Calculated properties

* Nb2Si3C5 (Imm2): LDA (remark: doubtful: it includes the strain energy of another functional's geometry) E_form 0.17 eV per atom
* WGeSi (I4mm): GGA-PBE (remark: doubtful: it includes the strain energy of another functional's geometry) E_form -0.09 eV per atom
* PtPdSi4 (R-3m): PET-OMat-S (machine-learned potential) E_form -0.18 eV per atom
* Nb3VC2N2 (P3m1): GGA-PBEsol E_form -0.78 eV per atom
* 1T-titanium(IV) selenide, isolated sheet, 1 layer: optB88-vdW E_form -1.09 eV per atom
* Pd5PtGa2 (I4/mmm): MACE-MPA-0 (machine-learned potential) E_form -0.46 eV per atom
* ZrHf5C2N4 (C2/m): PET-MAD-S 1.6 (machine-learned potential) E_form -1.71 eV per atom
* GeS2 (germanium disulphide) (Fdd2): r²SCAN (remark: doubtful: it includes the strain energy of another functional's geometry) E_form -0.42 eV per atom; vs lab value: GeS2 (phase not stated): formation enthalpy -125.4 kJ/mol (298 K)
* Pd4Se (P-421c): PET-MAD-S 1.6 (machine-learned potential) E_form -0.17 eV per atom
* Be4Se3S (P-43m): optB88-vdW E_form -0.93 eV per atom
* Li2HOI (Pnma): SevenNet-l3i5 (machine-learned potential) E_form -1.48 eV per atom
* PbSi2GeSn2 (P3m1): r2SCAN+D3(BJ) (remark: doubtful: it includes the strain energy of another functional's geometry) E_form 0.19 eV per atom
* CoNiSi4 (Pmmn): LDA E_form -0.49 eV per atom
* WMoO6 (Amm2), isolated sheet, 1 layer: LDA (remark: doubtful: it includes the strain energy of another functional's geometry) E_form -2.24 eV per atom
* CaIn (I4/mmm): GGA-PBE (remark: doubtful: it includes the strain energy of another functional's geometry) E_form -0.47 eV per atom
* ZrWN2 (P-6): PET-MAD-S 1.6 (machine-learned potential) E_form -1.08 eV per atom
* TiCoNiAl (P4mm): GGA-PBE (remark: doubtful: it includes the strain energy of another functional's geometry) E_form -0.50 eV per atom
* AuSn2 (I4/mmm): LDA E_form -0.09 eV per atom; vs lab value: AuSn2 (ε, orthorhombic, Pbca): formation enthalpy -42.5 kJ/mol
* Sc6AlInN8 (P2/m): GGA-PBE E_form -1.49 eV per atom
* rock salt zirconium(III) nitride: PW91 (remark: doubtful: it includes the strain energy of another functional's geometry) E_form -1.81 eV per atom; vs lab value: formation enthalpy -87 kcal/mol (298 K)
* HfZrGeTiO8 (I-4): MACE-MPA-0+D3(BJ) (machine-learned potential) E_form -3.13 eV per atom
* GaAl4PSb4 (R3m): MACE-MPA-0+D3(BJ) (machine-learned potential) E_form -0.14 eV per atom
* Mn4Sb3As (P-6m2): GGA-PBE E_form -0.06 eV per atom
* TcO2 (P21/c): GGA-PBEsol E_form -1.62 eV per atom; vs lab value: formation enthalpy -433.3 kJ/mol (298 K)